Relaxed structures from a DFT study of the etch step (*N)2SiF2 + HF(g) + NH3(g) → (*N)SiF3 + *NH + NH3(g) (HF breaking the Si-N back bond, with NH3 as the proton's relay; once the site has reacted with 1 HF) on amorphous Si3N4 with 4.3 NH2 and 4.3 NH per nm²

They can include metastable forms, forms that only their symmetry keeps from distorting, and reference structures, such as a clean host or a free molecule. Many lattices were held, and may come from another functional. Learned potentials proposed many of the starting structures, and made any amorphous part.

A slab (3 F, 31 H, 46 N and 31 Si atoms), relaxed in r2SCAN+rVV10 with the first 39 atoms held:
111
Lattice="10.7284 0 0 0.5929 10.8538 0 0 0 25" pbc="T T F"
H 2.188 4.547 6
H 5.754 2.33 6.18
H 10.494 4.261 6.169
H 3.997 7.335 6.398
H 6.981 8.052 6.418
H 3.483 2.948 6.589
H 6.258 10.457 6.727
H 5.228 4.859 6.786
Si 1.007 4.577 6.898
H 1.956 8.568 7.009
H 10.335 1.802 7.179
N 3.734 6.919 7.282
Si 5.192 1.868 7.478
N 3.711 2.662 7.536
N 8.811 6.255 7.483
H 2.967 10.382 7.474
N 5.474 0.144 7.553
H 8.732 0.884 7.606
H 11.187 8.916 7.608
N 0.959 6.191 7.706
Si 7.428 7.49 7.714
N 8.138 0.096 7.828
Si 4.791 5.75 7.882
Si 2.231 7.385 7.867
N 10.335 8.554 8.019
N 1.193 3.546 8.275
Si 10.277 6.88 8.401
N 3.258 10.443 8.433
Si 10.619 2.415 8.501
N 6.178 6.616 8.522
Si 6.697 0.455 8.707
N 6.376 2.136 8.839
Si 2.889 3.427 8.774
Si 9.291 9.658 8.783
Si 8.696 4.95 8.914
N 7.897 8.588 8.904
N 9.094 3.269 8.985
N 3.942 4.813 9.137
N 2.371 7.853 9.543
Si 2.25 0.791 9.613
N 0.534 1.145 9.559
Si 3.491 9.256 9.637
Si 7.485 3.032 9.844
N 9.808 5.977 9.778
N 7.281 4.749 9.9
N 3.034 2.273 10.02
N 4.991 8.637 10.002
Si 6.642 8.933 10.028
Si 6.443 6.219 10.223
N 7.111 10.537 10.343
N 9.65 10.529 10.309
Si 3.974 5.103 10.814
N 3.404 10.561 10.805
Si 10.526 0.271 10.9
H 0.25 3.681 10.942
Si 2.014 7.099 11.141
N 6.992 7.642 11.148
N 5.044 6.284 11.242
N 7.732 2.412 11.449
N 2.4 5.386 11.424
Si 10.057 5.739 11.436
Si 8.439 10.32 11.509
Si 3.678 2.448 11.616
N 4.682 3.773 11.551
N 10.311 4.038 11.621
Si 4.801 7.954 11.649
N 0.961 9.687 11.609
N 0.414 7.046 11.742
N 3.092 8.053 12.144
N 4.739 1.245 12.209
N 10.499 1.387 12.253
Si 9.347 2.738 12.257
N 8.978 8.841 12.339
Si 4.347 10.713 12.258
H 5.165 3.987 12.421
Si 10.653 8.557 12.417
Si 6.433 1.73 12.542
N 8.76 6.018 12.511
Si 7.941 7.491 12.582
N 2.33 2.779 12.709
N 5.22 9.302 12.685
Si 2.138 9.392 12.832
N 7.353 0.335 12.895
Si 2.216 4.491 12.913
H 6.134 9.506 13.064
Si 1.264 1.491 13.243
H 8.583 5.274 13.183
N 2.321 0.029 13.307
N 6.179 2.837 13.815
F 0.989 4.94 13.819
H 7.912 10.713 13.79
N 8.991 3.26 13.87
F 3.42 4.929 13.884
N 0.884 8.785 13.87
N 7.059 7.486 14.049
H 6.878 3.485 14.139
H 9.87 3.477 14.337
H 8.534 2.555 14.44
H 5.365 2.766 14.406
H 1.013 8.037 14.54
H 7.198 6.674 14.635
H 7.034 8.324 14.623
N 0.744 1.895 14.829
H 4.423 8.523 15.041
H 3.797 10.03 15.138
H 10.763 1.284 15.217
F 6.753 10.099 15.393
H 1.485 2.015 15.508
H 5.743 9.829 15.544
N 4.42 9.368 15.61
H 4.048 9.15 16.527

A slab (3 F, 31 H, 46 N and 31 Si atoms), relaxed in r2SCAN+rVV10 with the first 39 atoms held:
111
Lattice="10.7284 0 0 0.5929 10.8538 0 0 0 25" pbc="T T F"
H 2.188 4.547 6
H 5.754 2.33 6.18
H 10.494 4.261 6.169
H 3.997 7.335 6.398
H 6.981 8.052 6.418
H 3.483 2.948 6.589
H 6.258 10.457 6.727
H 5.228 4.859 6.786
Si 1.007 4.577 6.898
H 1.956 8.568 7.009
H 10.335 1.802 7.179
N 3.734 6.919 7.282
Si 5.192 1.868 7.478
N 3.711 2.662 7.536
N 8.811 6.255 7.483
H 2.967 10.382 7.474
N 5.474 0.144 7.553
H 8.732 0.884 7.606
H 11.187 8.916 7.608
N 0.959 6.191 7.706
Si 7.428 7.49 7.714
N 8.138 0.096 7.828
Si 4.791 5.75 7.882
Si 2.231 7.385 7.867
N 10.335 8.554 8.019
N 1.193 3.546 8.275
Si 10.277 6.88 8.401
N 3.258 10.443 8.433
Si 10.619 2.415 8.501
N 6.178 6.616 8.522
Si 6.697 0.455 8.707
N 6.376 2.136 8.839
Si 2.889 3.427 8.774
Si 9.291 9.658 8.783
Si 8.696 4.95 8.914
N 7.897 8.588 8.904
N 9.094 3.269 8.985
N 3.942 4.813 9.137
N 2.371 7.853 9.543
Si 2.256 0.792 9.611
N 0.54 1.146 9.557
Si 3.482 9.258 9.639
Si 7.479 3.038 9.846
N 9.806 5.973 9.786
N 7.279 4.754 9.898
N 3.039 2.274 10.018
N 4.985 8.643 9.99
Si 6.632 8.943 10.012
Si 6.44 6.225 10.225
N 7.11 10.542 10.332
N 9.653 10.544 10.297
Si 3.981 5.094 10.815
N 3.4 10.562 10.804
Si 10.538 0.254 10.888
H 0.258 3.674 11.045
Si 2.026 7.092 11.142
N 5.04 6.284 11.238
N 6.959 7.666 11.15
N 2.409 5.376 11.428
N 7.719 2.439 11.471
Si 10.035 5.745 11.456
Si 8.439 10.316 11.493
Si 3.685 2.44 11.611
N 4.696 3.764 11.556
Si 4.812 7.96 11.64
N 0.966 9.672 11.602
N 10.267 4.035 11.669
N 0.428 7.027 11.742
N 3.1 8.054 12.144
N 4.728 1.225 12.197
N 10.508 1.372 12.246
Si 9.337 2.691 12.227
N 8.99 8.84 12.288
Si 4.328 10.699 12.272
H 5.158 3.994 12.433
Si 10.652 8.539 12.39
N 8.751 6.063 12.521
Si 6.411 1.711 12.561
Si 7.919 7.525 12.58
N 2.332 2.777 12.698
N 5.233 9.299 12.701
Si 2.134 9.378 12.844
N 7.294 0.285 12.873
Si 2.234 4.489 12.919
H 6.191 9.594 12.881
Si 1.29 1.476 13.23
N 2.302 0.019 13.301
H 8.527 5.458 13.318
F 1 4.906 13.826
H 8.195 10.819 13.808
N 6.166 2.738 13.892
F 3.439 4.914 13.885
N 0.86 8.774 13.867
N 9.036 2.921 13.979
N 7.116 7.535 14.083
H 6.677 3.567 14.198
H 8.466 2.154 14.344
H 6.241 8.008 14.251
H 5.291 2.646 14.386
H 9.964 2.821 14.447
H 8.514 3.862 14.362
H 1.001 8.014 14.522
H 7.173 6.644 14.58
N 0.767 1.89 14.83
F 7.784 4.852 14.777
H 9.887 9.746 15.118
H 8.377 9.148 15.21
H 0.353 1.109 15.33
N 8.926 9.999 15.349
H 1.5 2.28 15.412
H 8.888 10.224 16.337

A slab (3 F, 31 H, 46 N and 31 Si atoms), relaxed in r2SCAN+rVV10 with the first 39 atoms held:
111
Lattice="10.7284 0 0 0.5929 10.8538 0 0 0 25" pbc="T T F"
H 2.188 4.547 6
H 5.754 2.33 6.18
H 10.494 4.261 6.169
H 3.997 7.335 6.398
H 6.981 8.052 6.418
H 3.483 2.948 6.589
H 6.258 10.457 6.727
H 5.228 4.859 6.786
Si 1.007 4.577 6.898
H 1.956 8.568 7.009
H 10.335 1.802 7.179
N 3.734 6.919 7.282
Si 5.192 1.868 7.478
N 3.711 2.662 7.536
N 8.811 6.255 7.483
H 2.967 10.382 7.474
N 5.474 0.144 7.553
H 8.732 0.884 7.606
H 11.187 8.916 7.608
N 0.959 6.191 7.706
Si 7.428 7.49 7.714
N 8.138 0.096 7.828
Si 4.791 5.75 7.882
Si 2.231 7.385 7.867
N 10.335 8.554 8.019
N 1.193 3.546 8.275
Si 10.277 6.88 8.401
N 3.258 10.443 8.433
Si 10.619 2.415 8.501
N 6.178 6.616 8.522
Si 6.697 0.455 8.707
N 6.376 2.136 8.839
Si 2.889 3.427 8.774
Si 9.291 9.658 8.783
Si 8.696 4.95 8.914
N 7.897 8.588 8.904
N 9.094 3.269 8.985
N 3.942 4.813 9.137
N 2.371 7.853 9.543
N 0.555 1.148 9.55
Si 2.272 0.792 9.614
Si 3.494 9.256 9.631
Si 7.483 3.035 9.841
N 9.8 5.975 9.79
N 7.279 4.746 9.9
N 3.051 2.275 10.02
N 4.99 8.626 9.991
Si 6.643 8.93 10.042
Si 6.452 6.222 10.227
N 7.114 10.54 10.336
N 9.657 10.572 10.291
Si 3.977 5.106 10.812
N 3.441 10.561 10.799
Si 10.55 0.264 10.878
H 0.236 3.708 11.016
Si 1.991 7.087 11.13
N 7.028 7.625 11.125
N 5.045 6.29 11.248
N 2.394 5.375 11.413
N 7.733 2.427 11.464
Si 10.007 5.759 11.467
Si 8.447 10.357 11.49
Si 3.695 2.448 11.613
N 4.694 3.779 11.554
Si 4.738 7.954 11.626
N 0.986 9.682 11.577
N 10.265 4.051 11.672
N 0.403 7.041 11.745
N 3.059 8.029 12.138
N 4.75 1.249 12.213
N 10.532 1.38 12.234
Si 9.354 2.691 12.226
N 9.008 8.89 12.29
Si 4.381 10.7 12.263
H 5.168 4.011 12.423
Si 10.663 8.572 12.39
Si 6.427 1.745 12.565
N 8.734 6.082 12.552
Si 7.942 7.574 12.568
N 5.257 9.287 12.608
N 2.339 2.78 12.698
Si 2.149 9.393 12.828
N 7.395 0.376 12.903
Si 2.209 4.487 12.898
Si 1.309 1.468 13.222
N 2.338 0.023 13.286
H 8.578 5.538 13.409
H 5.901 9.153 13.394
H 7.837 10.614 13.694
F 0.991 4.902 13.826
N 6.166 2.797 13.879
F 3.419 4.919 13.868
N 0.871 8.818 13.853
N 9.058 2.906 13.974
N 7.152 7.903 14.057
H 6.723 3.583 14.212
H 8.477 2.133 14.305
H 5.271 2.749 14.344
H 9.983 2.775 14.442
H 8.561 3.855 14.395
H 6.474 7.26 14.493
H 0.996 8.091 14.547
N 0.781 1.862 14.828
H 7.834 8.123 14.778
F 7.891 4.835 14.864
H 0.396 1.06 15.318
H 1.511 2.259 15.409
H 4.673 5.639 15.361
H 6.281 5.489 15.697
N 5.477 6.116 15.749
H 5.282 6.309 16.725
